When ordered Mg0.4Cd0.2Zn0.4O (R3m) is calculated with MACE-MPA-0 (machine-learned potential) (remark: without LO-TO splitting), the highest-frequency Γ mode without LO–TO splitting is 572 cm^-1.